[PBE0-D3(BJ)//ωB97X-D3(BJ)] Cl⁻ production by DEA to gas-phase TiCl3(O2CH) with TiCl2(O2CH) as the neutral fragment (remark: not checked against measurements): 0 K thermochemical threshold energy = -0.32 eV
[harmonic transition-state theory on r2SCAN+rVV10//rev-vdW-DF2] surface reaction CH3C(O)2CHC(CH3)O(ads) + O(ads) → CH3C(O)2CHC(CH2)O(ads) + OH(ads) on Ru(10-11) (remark: the same calculation in rev-vdW-DF2 missed its lab check on barriers; the barrier may be too low, as DFT didn't follow the whole path): log10 of the forward rate constant in s⁻¹ at 200 °C, per site at unit coverages = 0.6, log10 of the forward rate constant in s⁻¹ at 300 °C, per site at unit coverages = 2.7, log10 of the forward rate constant in s⁻¹ at 400 °C, per site at unit coverages = 4.2, common logarithm of the rate constant of the back reaction in s⁻¹ per site, at 300 °C and unit coverages = 2.6
[rev-vdW-DF2] amorphous SiO2 with 4.1 OH per nm², band of the Si-O stretch of O bonded to Hf and Si (the lower in wavenumber of 2 such; one mode per cell) at the reacting site after the step O-H* + O-Hf(NEtMe)3* → (O)2Hf(NEtMe)2* + HNEtMe (earlier: Hf(NEtMe)4 binds at O-H and loses NEtMe as HNEtMe), 1.5 nm² cell (remark: not checked against measurements; one small patch, and a learned potential made the glass; the product may have lower forms): infrared intensity I_⊥ (per cell, field perpendicular to the surface plane) = 0.0 km/mol
[ωB97M-V//ωB97X-D3(BJ)] the gas-phase dissociation ZnEt(OSiH3) → ZnEt + SiH3O (remark: not checked against measurements): D_0 = 4.60 eV
[ωB97X-D3(BJ)] gaseous SbMe2(NHMe), name: dimethyl(methylamido)antimony: length of the shortest bond between central Sb and ligand C = 2.135 angstrom, maximum centre-to-ligand Sb–C distance = 2.145 angstrom, r(Sb-N) = 2.024 angstrom, C–Sb–C angle = 94 deg, smallest carbon–antimony–nitrogen angle = 95 deg, largest angle subtended at Sb by C and N = 99 deg
[r2SCAN+rVV10] zinc blende ZnO doped with 66.7% Mg on the cation sites, zero stress, one Mg32Zn16O48 special quasirandom structure (SQS): Q_Bader(Zn), mean = 1.25 e, Q_Bader(Mg), mean = 1.73 e, Q_Bader(O), mean = -1.57 e
[PBE0-D3(BJ)//ωB97X-D3(BJ)] Zr(NH2)3 + Cl channel of gas-phase ZrCl(NH2)3 dissociation (remark: not checked against measurements): D_0 = 5.16 eV
[r2SCAN+rVV10] bare silicon (001) surface with a 2×1 reconstruction, gain peak (mostly the O-H stretch of OH bonded to Si) in the infrared difference spectrum (after less before, reacting groups only, field normal to the surface, 20 cm-1 line width) of the step H2O(g) → OH* + H* (at the two atoms of one dimer (bare Si and bare Si)), 2.4 nm² surface cell (remark: the product may have lower forms): ν̃_harm = 3795 cm^-1
[HSE06 (partly with r2SCAN force constants) + T-matrix and Boltzmann transport] Ge, substitutional nitrogen (N_Ge), 1E20 defects/cc, defect charge -1, free-carrier scattering off (remark: the same calculation in r2SCAN missed its lab check on dopants that give free carriers; from a small supercell, whose images affect the defect strongly; the force constants are rough): mean phonon scattering rate at 0.5 THz due solely to defect-induced IFC changes = 0.049 ns⁻¹, mean phonon scattering rate at 1 THz due solely to defect-induced IFC changes = 0.86 ns⁻¹, mean phonon scattering rate at 1.5 THz due solely to defect-induced IFC changes = 5.6 ns⁻¹, mean phonon scattering rate at 2 THz due solely to defect-induced IFC changes = 28 ns⁻¹, mean phonon scattering rate at 3 THz due solely to defect-induced IFC changes = 25 ns⁻¹, mean phonon scattering rate at 4 THz due solely to defect-induced IFC changes = 28 ns⁻¹
[HSE06 ΔSCF on r2SCAN geometries] a-InGaZnO (In:Ga:Zn = 5:1:6), hydroxyl's O at interstitial H (charge -1; with two electrons trapped on metals) (remark: a learned potential made the glass; most sites may ionize in a larger cell; some sites aren't minima in HSE06; most sites include a lasting rearrangement of the glass; most sites are probably less stable than at charge +1): dispersion (1 s.d.) of oxygen 1s core-level shifts among 16 sites = 0.61 eV
[r2SCAN+rVV10] B3-type AlN with cation-site occupancies of 16.7% Zn and 16.7% Ti, zero stress, one Al32Zn8Ti8N48 special quasirandom structure (SQS): cell volume normalized per cation site = 21.81 Å³
[r2SCAN+rVV10] zinc blende AlN with Sc on 33.3% of the cation sites, stress-free, one quasi-random Al32Sc16N48 cell (remark: not checked against measurements): relative energy (wurtzite phase = 0) = 103.6 meV per formula unit
[transition-state theory on optB88-vdW//r2SCAN+rVV10] amorphous Si3N4 with 4.3 NH2 and 4.3 NH per nm², MoCl5 adsorbed on a full inhibitor layer of 1,2-ethanedithiol (bound by ethanedithiol + NH2* → C2H5S2* + NH3; 3.4 per nm²), 1.16 nm² cell, gas at 10 Pa (remark: not checked against measurements; one patch of a glass that a learned potential made; the reference layer relaxed to a lower form; the slab has a lower form; with estimated vibrations): common logarithm of the fraction of sites occupied by the intact molecule at equilibrium at 400 °C, disregarding reactions = -5.2
[LAK] tetragonal Ni2SrGe2 [I4/mmm], relaxed using the r2SCAN functional: ρλ along the a axis at constant λ = 9.15 ×10⁻¹⁶ Ω m², (ρ₀λ)_c, constant mean free path = 14.6 ×10⁻¹⁶ Ω m², ρ×λ figure of merit (constant mean free path, from the isotropic average of the conductivity tensor) = 10.4 ×10⁻¹⁶ Ω m²
[r2SCAN-D4/SMD//B3LYP-D4] hydrolysis of the Al–O bond in the Al2O3 cluster model Al(OH)2(H2O)-OAl(OH)2(H2O) by H2O in aqueous solution, hydrolysis in pure water, 3 additional explicit water molecules (remark: this method missed its lab check; includes the metal's uptake of water; the metal may hold too few waters; forms with a further bridge, which can be much lower, were left out): Gibbs free energy of the reactant complex relative to the separated reactants at 25 °C = -20.5 kJ mol⁻¹, G(TS) − ΣG(isolated reactants) for Al–O bond cleavage at 25 °C = 12.1 kJ mol⁻¹, Gibbs free energy of the product complex relative to the separated reactants at 25 °C = -10.6 kJ mol⁻¹
[HSE06 on r2SCAN geometries] amorphous InGaZnO4 (cooled at 3 K/ps), Zn atom (neighbours O at 1.91, 1.93, 2.00 and 2.16 Å; H at 1.67 Å; nearest metal Zn at 2.81 Å; 1.67 Å from the defect) at interstitial H (charge 0; as H on metal; nearest metals Zn at 1.7 Å, Zn at 1.7 Å, Ga at 2.8 Å, In at 3.1 Å and In at 3.2 Å) (remark: a learned potential made the glass; the structure isn't a minimum in HSE06; the isotropic part lacks core polarization; this form is never the stable one in HSE06): A_iso(⁶⁷Zn) = -66.7 MHz, smallest-magnitude principal component of the zinc-67 hyperfine interaction = -55.6 MHz, principal ⁶⁷Zn HFCC (middle in magnitude) = -58.7 MHz, principal value of A(⁶⁷Zn) with the largest magnitude = -85.7 MHz
[r2SCAN+rVV10] Lu-doped wurtzite Ga0.75Sc0.25N with Lu on 4.17% of cation sites, zero stress, one Ga34Sc12Lu2N48 special quasirandom structure (SQS), single-domain (remark: not checked against measurements): elastic constant C11 = 290 GPa, elastic constant C12 = 142 GPa, elastic constant C13 = 122 GPa, elastic constant C33 = 249 GPa, elastic constant C44 = 78 GPa
[PBE0-D3(BJ)//ωB97X-D3(BJ)] the gas-phase dissociative ionization e⁻ + GeF4(NHMe2) → GeF4⁺ + HNMe2 + 2 e⁻ (remark: not checked against measurements): 0 K thermochemical threshold energy = 15.48 eV
[LAK] cubic AlScCu2 [Fm-3m] (remark: not checked against measurements): ρλ at constant λ = 12.9 ×10⁻¹⁶ Ω m²
[HSE06 (partly with r2SCAN force constants) + T-matrix and Boltzmann transport] C [Fd-3m], Sc on C's site, charge -1, no free-carrier scattering (remark: the same calculation in r2SCAN missed its lab check on dopants that give free carriers; may not be converged in the phonon mesh; from a small supercell, whose images affect the defect strongly): number density of defects degrading the 300 K lattice thermal conductivity by 10% = 1.3e+18 cm⁻³, number density of defects degrading the 300 K lattice thermal conductivity by 50% = 1.7e+19 cm⁻³
[r2SCAN] amorphous In-Ga-Zn oxide (In:Ga:Zn = 4:1:1), O atom (bonded to 1 In, 1 Ga and 1 Zn; 1.88 Å from the defect) at interstitial H (charge -1; as a hydroxyl; nearest metals Zn at 2.2 Å, In at 2.4 Å, In at 2.6 Å, Ga at 2.7 Å and Zn at 3.2 Å) (remark: not checked against measurements; a learned potential made the glass; the structure isn't a minimum in HSE06; metals trap two of the electrons, and in HSE06 such forms are almost never as stable as charge +1; includes a lasting rearrangement of the glass; without the cell's charged background, about 0.2 eV higher per unit of positive charge; with the core hole its sign may differ): initial-state O 1s core-level shift (CLS) from the mean O binding energy in the defect-free film = 0.13 eV, initial-state O 1s core-level shift (CLS) from the same atom's binding energy in the pristine structure = 0.14 eV
[ωB97M-V/SMD//B3LYP-D4 with 12 explicit outer waters] aqueous half-reaction [Cu(C2H3N)(H2O)4]²⁺ + e⁻ ⇌ [Cu(C2H3N)(H2O)3]⁺ + H2O, ligand, in any protonation state: acetonitrile (remark: the method's mean absolute error on like measurements is 0.19 V): standard reduction potential E° versus the standard hydrogen electrode = 0.38 V
[RPBE//rev-vdW-DF2] reaction Ti(CH3CH(CH2)CH3)(N(CH3)2)2Cl* → Ti(N(CH3)2)2Cl* + CH3CH(CH2)CH3* on Al-terminated Al3Ti(110): barrier height from the adsorbed reactant to the transition state = 0.32 eV
[scalar-relativistic r2SCAN] free pair of neutral barium and thallium atoms, lowest-lying state found, taken as positive with the positive pole at Tl: electric dipole moment at an internuclear distance of 2.6 Å = -3.07 D, electric dipole moment at an internuclear distance of 2.8 Å = -4.03 D
[LC-ωPBE-D3(BJ)/SMD//B3LYP-D4] HCl-mediated Y–O bond scission in the Y2O3 model cluster YF2(H2O)-OY(OH)2(H2O) in water, 3 more waters included explicitly, 1 mol dm⁻³ etchant with its components already associated, metal first takes up the new ligand (remark: this method missed its lab check; includes the metal's uptake of water; the metal may hold too few waters; forms with a further bridge, which can be much lower, were left out): Gibbs free energy of the reactant complex relative to the separated reactants at 25 °C = -131.5 kJ mol⁻¹, ΔG‡(TS1) vs. separated reactants (Y–Cl formation, 25 °C) = -112.7 kJ mol⁻¹, relative free energy of the pre-cleavage intermediate carrying a new non-aqua ligand on the metal (25 °C, sum of isolated reactants set to zero) = -118.8 kJ mol⁻¹, Gibbs free energy of the product complex relative to the separated reactants at 25 °C = -89.3 kJ mol⁻¹
[r2SCAN] a-InGaZnO (In:Ga:Zn = 1:4:1), O atom (bonded to 1 In and 2 Ga; 3.46 Å from the defect) at interstitial H (charge -1; as H on metal; nearest metals Zn at 1.6 Å, Ga at 1.8 Å, Ga at 2.7 Å, Ga at 3.4 Å and Ga at 3.4 Å) (remark: such values missed their lab check; a learned potential made the glass; usually not the lowest form at this charge): oxygen-17 quadrupolar coupling C_Q = 3.49 MHz, η (EFG) = 0.33
[RPBE//rev-vdW-DF2] reaction MoH2Cp2(g) + 10 NH3(g) → Mo(s) + 10 HCN(g) + 16 H2(g) (remark: this method missed its lab check, putting depositions too far uphill): ΔE_rxn (electronic) = 18.89 eV, Gibbs reaction energy at 200 °C, all gases at 1 bar each = 5.67 eV, Gibbs reaction energy at 300 °C, all gases at 1 bar each = 3.65 eV, Gibbs reaction energy at 400 °C, all gases at 1 bar each = 1.59 eV
[r2SCAN+rVV10 with PBEsol's Born charges and ε∞] rutile-type TiO2–GeO2 superlattice with (001) interfaces, 3 and 3 cation planes in turn, stress-free, space group Amm2, the ideal rutile cell's axes a ≤ b, single domain at 0 K and fixed strain (remark: this method missed its lab check; the cell is polar, so this may be a frozen ferroelectric's response; undoped rutile TiO2 comes out much too soft): mean zero-frequency dielectric permittivity ε(0) = 41.2, static k value (out of plane) = 25.4, ε_s along a = 49.1, static ε_r along b = 49.1, static ε_r along c = 25.4
[B2GP-PLYP-D3(BJ)//ωB97X-D3(BJ)] BO + O channel of gas-phase BO2 dissociation (remark: not checked against measurements): D_0 = 5.41 eV
[PBEsol + Kubo-Greenwood] trigonal Ta2N [P-3m1], Ti randomly substituted for Ta, 3.0 defects per 100 lattice sites, i.e. 5% of the Ta sublattice, static lattice, directionally averaged (remark: not checked against measurements; the extrapolation to zero broadening is over 20% unsure; may be somewhat high, as the method gives the perfect crystal a resistivity too): ρ_res = 3.7 μΩ cm, specific residual resistivity of the defects ρ_0/c = 1.2 μΩ cm per % of sites
[ωB97M-V//ωB97X-D3(BJ)] gas-phase dissociative electron attachment e⁻ + MoCp2 → MoCp + Cp⁻ (remark: not checked against measurements): 0 K thermochemical threshold energy = 3.65 eV
[r2SCAN] hexagonal GaN [P63mc], B4 structure, tensile axis ∥ [2-1-10], uniaxial stress state: volume change at 1% tensile strain = 0.5 %, volume change at 2.5% tensile strain = 1.2 %, volume change at 5% tensile strain = 2.4 %, volume change at 7.5% tensile strain = 3.4 %, volume change at 10% tensile strain = 4.4 %, volume change at 12.5% tensile strain = 5.3 %